Simulation summary

1. GaN (space group P63mc), recoiling Ga atom, wurtzite structure, bonded to 4 N, 192-atom cell at 0 K, kicked about 3° off [000-1], 69° from pointing at a bonded neighbour, on a line that passes 0.2 Å from the N atom 3.2 Å ahead, one trajectory after a recoil of 51.4 eV: r²SCAN (remark: not checked against measurements) trajectory's peak potential energy above that of the defect-free crystal 41.67 eV
2. NiAl (space group Pm-3m, cubic), under (110)[1-10] shear, all other stress components relaxed: RPBE shear component of the Cauchy stress at an imposed shear strain of 21% 5.44 GPa, shear component of the Cauchy stress at an imposed shear strain of 24.5% 6.35 GPa, shear component of the Cauchy stress at an imposed shear strain of 28% 7.24 GPa, shear component of the Cauchy stress at an imposed shear strain of 31.5% 8.35 GPa, shear component of the Cauchy stress at an imposed shear strain of 35% 9.79 GPa, shear component of the Cauchy stress at an imposed shear strain of 38.5% 11.5 GPa
3. PtAl2 (space group Fm-3m, cubic), N_i, in 1 bar NH3 + 1 bar H2, provided no compound precipitates: r²SCAN+rVV10 on rescaled r²SCAN geometries (remark: not checked against measurements; the lowest interstitial has a host atom off its site, which may take a high barrier to reach; in the undisturbed crystal it would dissolve less, bind to vacancies much more strongly and perhaps move faster) log10 of the nitrogen solubility (atoms per host atom) at 100 °C -9.3, log10 of the nitrogen solubility (atoms per host atom) at 400 °C -4.2
4. 2H-AlN, (Ge_Al–Ge_Al) defect complex, charge 0, atom: Ge with 4 N at 1.81 to 1.89 Å, part of the defect: r²SCAN ground-state q_Bader(Ge) 2.01 e